Computed values

According to HSE06, the silver cadmium aluminum telluride AgCdAlTe3 (Cm) (under biaxial strain of +1.6% in the (001) plane) has a calculated VBM–CBM gap of 1.3 eV.
According to HSE06+D3(BJ), SiH3BrClF (Pnma) has a calculated VBM–CBM gap of 3.8 eV.
At the PBEsol level, CsNa2Bi intermetallic (Pmmn) shows a calculated VBM–CBM gap of 0.0 eV.
At the GW (G₀W₀@LDA) level, Cd2ZnS2Se (P3m1) (under 1.5 GPa pressure) shows a calculated VBM–CBM gap of 1.2 eV.